{"compound": "aqueous conversion of [Cu(OH)(H2O)5]²⁺ (octahedral, triplet) to [Cu(OH)(H2O)4]²⁺ (square pyramidal, triplet)", "system": "equation balanced using liquid H2O", "method": "LC-ωPBE-D3(BJ)/SMD//B3LYP-D4 with no outer waters", "remark": "not checked against measurements; a ligand is largely a radical, so the oxidation state is only formal", "standard free energy change ΔG° at 25 °C [kJ/mol]": 7.4}
{"compound": "monoclinic zirconium oxide", "system": "C substituting for O paired with Cl substituting for O (CO–ClO), charge +3, at a 3-fold site of O, C1 symmetry, local vibrational mode: the only one, mainly a stretch of O-C", "method": "HSE06 at r²SCAN's lattice", "remark": "its lab check passed, but had no case like this", "harmonic frequency [cm^-1]": 944}
{"compound": "beta-trisilicon tetranitride", "space_group": "P6₃/m", "system": "Re substituting for Si (ReSi), N↑ − N↓ equivalent to 2 μB at q = -5 and 1 μB at q = -6", "method": "DD-r²SCAN", "remark": "an unsure charge correction", "generalized coordinate change ΔQ, charge states -5/-6 [amu^½ Å]": 1.53, "largest shift in atomic position between the relaxed -5 and -6 charge states [Å]": 0.09}
{"compound": "interstitial H near the Si₃N₄/Si(001) interface", "system": "1.5 Å into the amorphous Si3N4 from interface 1, bonded to 1 N at charge +1, bonded to 1 Si at charge -1, Fermi level at the VBM of Si, against H2 molecules", "method": "DFT-r2SCAN", "remark": "one site in one model; not checked against measurements", "defect formation energy E_f for q = +1 [eV]": -0.06, "defect formation energy E_f for q = -1 [eV]": 1.10}
{"compound": "clean amorphous HfO₂", "system": "surface Hf atom (bonded to 6 O; 2.1 Å below the surface's top heavy atom)", "method": "HSE06 ΔSCF on r²SCAN+rVV10 geometries", "remark": "its lab check passed, but had no case like this; one small patch, and a learned potential made the glass; less sure for a transition metal in a compound", "binding energy offset of the hafnium 4f7/2 photoemission peak from the substrate's own peak [eV]": 0.39}
{"compound": "alpha-titanium", "space_group": "P6₃/mmc", "system": "substitutional Zn paired with a vacancy (ZnTi–VTi), in the lowest-lying minimum on its diffusion path", "method": "DFT-PBEsol", "remark": "a rival form or path lies close; this method missed its lab check", "trace of the relaxation volume tensor [Å³]": -10.2}
{"compound": "gaseous RuF5⁻", "system": "anion of: ruthenium pentafluoride", "method": "ωB97M-V//ωB97X-D3(BJ)", "remark": "a ground state's spin is unsure", "ground-state 2S + 1 value": 5}
{"compound": "clean (0001) facet of Ru", "system": "reaction Ru(tmm)(CO)3 → C7H5O3Ru* + H* (by C-H scission; Ru(tmm)(CO)3 = tricarbonyl(trimethylenemethane)ruthenium) at a full inhibitor layer of acetic acid (bound by AcOH → C2H3O2* + ½ H2; 7.6 per nm²), cell footprint 1.57 nm², gas pressure set to 10 Pa", "method": "transition-state theory on optB88-vdW//r²SCAN+rVV10", "remark": "not checked against measurements; from a constrained structure, not a true saddle; the final products' energy is unknown; the inhibitors move aside, over an unknown barrier; with estimated vibrations", "log10(net TOF / s⁻¹) at 150 °C, without competing reactions": -62.6, "log10(net TOF / s⁻¹) at 250 °C, without competing reactions": -50.9, "log10(net TOF / s⁻¹) at 350 °C, without competing reactions": -42.9}
{"compound": "V_O near the a-HfO₂/a-InGaZn₄O₇ interface", "system": "1.8 angstroms inside the InGaZn₄O₇ (amorphous) from interface 1", "method": "HISS", "remark": "one site in one model; one charge is only metastable; the glass itself may hold the carrier; a lower structure may be missing; the same calculation in HSE06 missed its lab check", "defect level (+2/0) above E_V of a-InGaZn₄O₇ [eV]": 3.75}
{"compound": "Co(0001) with its terrace covered by 4.8 I per nm²", "system": "etch step *CoI + *I → CoI2(g) (the Co is an adatom, and takes I from the terrace), surface area of 0.84 nm² per cell", "method": "r²SCAN+rVV10", "remark": "another form of the site takes a further ligand with no barrier; other bonds change too; the open-shell product is less sure", "ΔE_ZPE for the reaction to the separated products [eV]": -0.02}
{"compound": "regular Si-O bond near the interface of SiO2 on Si(001)", "system": "0.7 Å into the amorphous SiO2 from interface 1, total charge 0, reaction: among the atoms of Si-O + H2O, a step that breaks O-H and forms Si-O and O-H", "method": "r²SCAN+rVV10 + transition-state theory with a kT/h prefactor", "remark": "one path at one site in one model; a more direct path may be much lower; not checked against measurements", "log10 k_−1 (k_−1 in s⁻¹, reverse step, ZPE-corrected) at 125 °C": 9.9, "log10 k_−1 (k_−1 in s⁻¹, reverse step, ZPE-corrected) at 400 °C": 11.4}
{"compound": "wurtzite GaN", "space_group": "P63mc", "system": "Ce on Ga's site", "method": "DD-RSH-CAM", "remark": "not checked against measurements", "300 K emission peak width (FWHM) for capture of a VBM hole by the 0 charge state [eV]": 0.62}
{"compound": "clean (111) facet of Cu", "system": "reaction HfCp(NMe2)3 → C11H22HfN3* + H* (by C-H scission; HfCp(NMe2)3 = (cyclopentadienyl)tris(dimethylamido)hafnium) at a full inhibitor layer of methanethiol (bound by MeSH → CH3S* + ½ H2; 6.1 per nm²), cell footprint 1.48 nm², gas pressure set to 10 Pa", "method": "transition-state theory on r²SCAN+rVV10", "remark": "not checked against measurements; the inhibitors move aside, over an unknown barrier; with estimated vibrations", "Arrhenius activation energy for reaction from the adsorbed state (250 °C) [eV]": 2.03, "log10 of the first-order pre-exponential factor for reaction of the adsorbed species in s⁻¹ at 250 °C": 12.7, "common logarithm of the forward reaction rate coefficient (per second, from the adsorbed state) at 250 °C": -6.8, "log10 of the reaction probability per surface collision at 250 °C": -19.8}
{"compound": "metathesis reaction MoBr₄ + BH₃ → MoHBr₃ + BH₂Br in the gas phase", "method": "ωB97X-D3(BJ)", "first reactant's reacting Mo–Br bond length [Å]": 2.36, "MBO(Mo–Br) for the reacting bond in the first reactant": 1.17, "Hirshfeld charge q_Mo in reactant 1 [e]": 0.49, "R_B–H (reacting bond in reactant 2) [Å]": 1.20, "Mayer bond order of the second reactant's reacting boron–hydrogen bond": 0.98, "boron partial charge in reactant 2 (Hirshfeld scheme) [e]": 0.18}
{"compound": "reaction TeOCl(g) + e⁻ → TeO⁺(g) + Cl(g) + 2e⁻", "method": "ωB97M-V//ωB97X-D3(BJ)", "remark": "not checked against measurements", "thermochemical onset at 0 K [eV]": 11.89}
{"compound": "H-terminated Si(111) with one H per top-layer Si atom", "system": "etch step (*Si)GeH2Cl + HF(g) + H2O(g) → *SiH + GeH2ClF(g) + H2O(g) (HF breaking the last Ge-Si back bond, with H2O as the proton's relay), surface area of 1.15 nm² per cell", "method": "transition-state theory on r²SCAN+rVV10", "remark": "this method missed its lab check on barriers", "log10 of the rate constant (s⁻¹) from the adsorbed state at 25 °C": -19.9, "log10 of the rate constant (s⁻¹) from the adsorbed state at 250 °C": -6.7, "log10 of the rate constant (s⁻¹) from the adsorbed state at 600 °C": 0.2}
{"compound": "isolated neutral F–Sc atom pair", "system": "lowest state identified, spin-unrestricted SCF", "method": "scalar-relativistic r²SCAN", "net unpaired electron count at an internuclear distance of 0.125 Å": 0.00, "net unpaired electron count at an internuclear distance of 0.15 Å": 0.00, "net unpaired electron count at an internuclear distance of 0.2 Å": 0.00, "net unpaired electron count at an internuclear distance of 0.25 Å": 0.00, "net unpaired electron count at an internuclear distance of 0.3 Å": 0.00, "net unpaired electron count at an internuclear distance of 0.35 Å": 0.00}
{"compound": "YAG (Y3Al5O12)", "space_group": "Ia-3d", "system": "interstitial Cl, in the growth that favours it most, with chemical potentials relative to the elements of -1.2 eV for Cl", "method": "r²SCAN with HSE06 band edges + a polaron self-interaction correction", "remark": "a lower state may be missing; not checked against measurements", "defect formation energy ΔH_D,q (q = 0, E_F = E_V) [eV]": 6.63}
{"compound": "isolated neutral Y–Os atom pair", "system": "lowest-energy electronic solution found", "method": "scalar-relativistic r²SCAN", "E_HOMO at R = 0.8 Å [eV]": -2.38, "E_HOMO at R = 0.9 Å [eV]": -2.67, "E_HOMO at R = 1 Å [eV]": -2.79, "E_HOMO at R = 1.1 Å [eV]": -2.84, "E_HOMO at R = 1.2 Å [eV]": -2.89, "E_HOMO at R = 1.3 Å [eV]": -2.96}
{"compound": "the gas-phase dissociative electron attachment e⁻ + InCl3(PMe3) → InCl2(PMe3)⁻ + Cl", "method": "ωB97M-V//ωB97X-D3(BJ)", "remark": "not checked against measurements", "thermochemical onset at 0 K [eV]": 1.51}
{"compound": "indium gallium oxide (amorphous, 2 In per 1 Ga)", "system": "Ga atom (bonded to 4 O; 3.96 Å from the defect) at an O vacancy holding one H (charge +1; as H on metal; the missing O was bonded to 3 In and 1 Ga; nearest metals In at 2.1 Å, Ga at 2.1 Å, In at 2.4 Å, In at 2.6 Å and In at 3.3 Å)", "method": "DFT-r2SCAN", "remark": "not checked against measurements; a learned potential made the glass; without the cell's charged background, about 0.2 eV higher per unit of positive charge; with the core hole its sign may differ", "initial-state Ga 1s binding energy relative to the average for gallium in the defect-free film [eV]": -0.06, "initial-state Ga 1s core-level binding energy shift relative to the same atom in the defect-free structure [eV]": -0.17}
{"compound": "gaseous TiCl3(NSi2H6)", "system": "name: trichloro(disilylamido)titanium", "method": "ωB97X-D3(BJ)", "zero-point vibrational energy (ZPVE) [eV]": 1.701}
{"compound": "gas-phase reaction Ti(MeCp)Cl3 → Ti(MeCp)Cl2 + Cl", "method": "ωB97M(2)//PBE0-D3(BJ)", "bond dissociation enthalpy at 298 K [kJ/mol]": 363.6}
{"compound": "4H-carborundum", "space_group": "P6₃mc", "system": "Ni substituting for C (NiC), 4H, C(k) site, neutral charge state, defect concentration 1×10²⁰ cm⁻³", "method": "r²SCAN + T-matrix and Boltzmann transport", "remark": "this method missed its lab check", "average phonon-defect relaxation rate 1/τ at 2 THz, force-constant change only [ns⁻¹]": 2.6, "average phonon-defect relaxation rate 1/τ at 3 THz, force-constant change only [ns⁻¹]": 22, "average phonon-defect relaxation rate 1/τ at 4 THz, force-constant change only [ns⁻¹]": 170, "average phonon-defect relaxation rate 1/τ at 6 THz, force-constant change only [ns⁻¹]": 230, "average phonon-defect relaxation rate 1/τ at 8 THz, force-constant change only [ns⁻¹]": 210, "average phonon-defect relaxation rate 1/τ at 12 THz, force-constant change only [ns⁻¹]": 140}
{"compound": "β-Ga2O3", "space_group": "C2/m", "system": "Cr on Ga's site, charge +2, spin 1/2, on the Ga site with 4 O at a mean 1.84 Å, about Cs symmetry, nucleus: O with 1 Cr at 1.69 Å and 1 Ga at 2.14 Å, 1.69 Å from the atom with the most spin", "method": "r²SCAN on HSE06 geometries", "remark": "in a test radical the isotropic part was over 25% off the all-electron value", "Fermi contact hyperfine coupling a_iso of ¹⁷O [MHz]": 0.25, "b(¹⁷O) in A∥ = a + 2b [MHz]": -8.70}
{"compound": "freestanding 2H-phase WS₂ monolayer with one S atom replaced by Cl under 2% in-plane biaxial compression", "method": "dielectric-dependent range-separated hybrid r²SCAN", "remark": "such values missed their lab check", "(1+/0) thermodynamic transition level above the valence band edge [eV]": 1.82, "(1+/0) thermodynamic transition level below the conduction band edge [eV]": 1.30, "vacuum-aligned ε(+1/0) [eV]": -4.54, "(0/1-) thermodynamic transition level above the valence band edge [eV]": 2.56, "(0/1-) thermodynamic transition level below the conduction band edge [eV]": 0.56, "vacuum-aligned ε(0/-1) [eV]": -3.79}
{"compound": "adsorbed WOF₃ on Si-terminated tetragonal WSi₂(112)", "method": "RPBE//rev-vdW-DF2", "remark": "the same calculation in rev-vdW-DF2 missed its lab check on binding energies; some starts fell apart, so it may be short-lived", "harmonic ΔG_ads at 200 °C, 10 Pa [eV]": -0.69, "harmonic ΔG_ads at 300 °C, 10 Pa [eV]": -0.39, "harmonic ΔG_ads at 400 °C, 10 Pa [eV]": -0.08}
{"compound": "N at the coincidence boundary between Mo (110) and TiN (001)", "system": "most stable site, solute coverage 1 atom per 0.84 nm², 12:10 coincidence cell, 26.2° rotation, TiN strained -1.9% and -4.1%", "method": "DFT-r2SCAN", "remark": "an idealized interface, with no sites tried inside the TiN", "closest N-Mo separation at the solute atom [Å]": 2.02, "closest N-Ti separation at the solute atom [Å]": 2.08, "atoms-in-molecules (AIM) charge of the N solute atom [e]": -1.54, "N solute Voronoi volume [Å³]": 10.3}
{"compound": "gaseous RhHF2", "method": "PBE0-D3(BJ)", "Rh-H bond length (central atom to ligand) [Å]": 1.531, "Rh-F bond length (central atom to ligand) [Å]": 1.837, "IAO atomic charge at the Rh centre [e]": 1.05, "net Bader charge on the Rh center [e]": 1.13}
{"compound": "surface reaction SiCl₂I₂* → SiCl₂I* + I* on the Si-terminated MnP-type RhSi(011) surface (axes b < a < c)", "method": "optB88-vdW//rev-vdW-DF2", "remark": "not checked against measurements", "reaction energy at infinite separation of the adsorbed species [eV]": -1.43}
{"compound": "the sublimation Al2(tBu)4(CH5N2)2(s) → Al2(tBu)4(CH5N2)2(g) (CH5N2 has SMILES C[N-]N)", "system": "molecular crystal, space group P21/c, 2 formula units per primitive cell, an ordered model of a disordered crystal", "method": "r²SCAN-D4//rev-vdW-DF2", "remark": "the same calculation in rev-vdW-DF2 missed its lab check on differences between like compounds", "ΔE_sub (static, no vibrations) [kJ/mol]": 116.1, "estimated sublimation enthalpy ΔH_sub at 298 K (static ΔE_sub − 2RT) [kJ/mol]": 111.1, "D4 contribution to ΔE_sub (static) [kJ/mol]": 80.8}
{"compound": "cubic ruthenium monoaluminide", "space_group": "Pm3̄m", "system": "mode I cleavage on (100), complementary Ru- and Al-terminated surfaces, initial interplanar distance 1.49 Å at the cleavage plane", "method": "DFT-r2SCAN", "number of broken bonds per unit area [per nm²]": 67.5, "elastic stiffness C′_33 (x′_3 along the plane normal) [GPa]": 344}